Computed values

Calculations on diffusion of the interstitial H along the (211) twin boundary in C11b WSi2 with PBEsol (remark: not checked against measurements) yield a segregation energy relative to the same defect in bulk WSi₂ (negative = favourable) of -0.87 eV.